Calculated properties

| compound | space group | system | theory | result |
|---|---|---|---|---|
| Fe$_{2}$GeO$_{5}$ | No. 63 | - | r²SCAN | net spin moment 1.2 μ_B/atom |
| GeGaSbSe | P3m1 | sheet, 1 layer | rVV10 | electron effective mass m* 0.15 m_e |
| Cd4HgSSe4 | Imm2 | - | PET-OMat-S (machine-learned potential) | B$_{0}$ 45 GPa |
| Hf$_{2}$RuSi$_{2}$ | No. 12 | neutral Vac$_\text{Hf}$ center (15-fold site), 30-atom supercell, elemental reference states | PBEsol | ΔE$_{f}$ 4.2 eV |
| Mg$_{4}$IrRh$_{3}$ | No. 166 | neutral Ir$_\text{Mg}$ center (next to 3 Ir and 5 Rh), periodic cell with 32 atoms | HSE06 | electronic density of states near the Fermi level (within about 0.4 eV) 0.451 states/eV per atom |
| ZrGa$_{2}$Al | No. 119 | - | r²SCAN | ΔE$_{f}$ -0.5 eV per atom |
| Sn$_{4}$S$_{3}$Se$_{3}$Te$_{2}$ | No. 6 | P$_\text{S}$ center (site 3 of 3), 1 out of 6 | r2SCAN+rVV10 | electronic density of states near the Fermi level (within about 0.4 eV) 0.197 states/eV per atom |
| Ga$_{2}$Al$_{2}$N$_{3}$P | No. 35 | Er$_\text{Al}$ center, 1 out of 8 | PBE0 | calculated maximum gap around the Fermi energy 1.823 eV; calculated ε(lowest unoccupied) − ε(highest occupied) 1.823 eV; net μ$_{spin}$ per cell 3 Bohr magnetons; maximum spin magnetic moment on a single atom 2.969 Bohr magnetons |
| arsenopyrite-type rhodium diphosphide | No. 14 | (100) face, 10.6-Å-thick slab | optB88-vdW | electron affinity (EA) 5.3 eV |
| Sc$_{3}$AuAl$_{2}$ | No. 123 | - | HSE06 | calculated bandgap 0.0 eV |
| Sc5GeTe4 | I4/m | (100) surface, 18.2 Å film | HSE06 | calculated bandgap 0.0 eV |
| SnPt4Se10 | P-3m1 | Bi substituting for Sn, 1 in 4 | r2SCAN+D3(BJ) | electronic density of states near the Fermi level (within about 0.4 eV) 0.157 states/eV per atom |